Computed values

CsRbAu$_2$O$_4$ (Amm2); MACE-MPA-0 (machine-learned potential); E$_{form}$ -0.9 eV/atom
GeMoCSn (P-4m2); PBEsol; E$_{form}$ 0.7 eV/atom
HfTiC (Pmn2$_1$); BEEF-vdW; E$_{form}$ -0.6 eV/atom
BaSrLaHfO$_6$ (Cm); LDA (remark: doubtful: it includes the strain energy of another functional's geometry); E$_{form}$ -3.4 eV/atom